Compound & Symmetry & System & Functional & Remark & Result \\
\hline
AuHfB₄ & P6/mmm & - & MACE-MPA-0 (machine-learned potential) & - & atomic volume 10.2 A^3/atom \\
Au₂RuMg₃ & P4/mmm & - & MN15-L & - & electronic density of states near the Fermi level (within about 0.2 eV) 0.422 states/eV per atom \\
HgZnSeTe & P3m1 & - & SevenNet-0 (machine-learned potential) & - & VRH shear modulus G 11.53 GPa; Young's modulus (Voigt–Reuss–Hill average) 31.65 GPa; elastic constant C11 54.47 GPa; elastic constant C12 34.34 GPa; elastic constant C13 31.27 GPa; elastic constant C33 70.44 GPa \\
C₃H₄I₂O₂ & P2₁/c & - & HSE06+D3 & - & cell parameter a 12.78 Å; b 6.647 Å; c 8.968 Å; calculated density 2.901 g/cm³; average distance from each atom to its closest neighbor 1.291 Å; cell angle beta (conventional cell) 101.6 degrees \\
AgLaCa & I4mm & - & DFT (PBEsol) & - & formation energy from the elements -0.13 eV/atom \\
AlZn₃La & I4mm & +0.8% axial strain in the [110] direction & PET-OMat-S (machine-learned potential) & - & atomic volume 20.2 A^3/atom \\
NiRuTi₂P₂ & I4̄2d & - & MACE-MPA-0 (machine-learned potential) & - & atomic volume 14.9 A^3/atom \\
D023 InPd₃ & - & biaxially strained by +0.5% in the (001) plane & r2SCAN meta-GGA & - & atomic volume 16.1 A^3/atom \\
Nb3TaRu4 & P4/mmm & - & MACE-MPA-0 (machine-learned potential) & - & elastic constant C44 35.83 GPa; Poisson's ratio ν_H in the Hill approximation 0.358; aggregate compressional wave velocity V_P 4.926 km/s; polycrystalline transverse sound velocity 2.314 km/s; elastic Debye temperature θ_D 306.7 K \\
Ta2FeIr3 & Cmmm & on the lattice of V2FeIr3 & PBEsol+DMFT & - & calculated band gap 0.00 eV \\
Sn4Se3SC4N4F4 & Pm & -1.5% biaxial strain in the (001) plane & r2SCAN+rVV10 & - & cell parameter a 7.566 Å; b 4.237 Å; c 12.49 Å; calculated density 3.833 g/cm³; average distance from each atom to its closest neighbor 1.713 Å; shortest F nearest-neighbour distance 2.227 Å \\
Rb4KNaSb2 & P-6m2 & - & r2SCAN+D4 & doubtful: it includes the strain energy of another functional's geometry & formation energy from the elements -0.51 eV/atom \\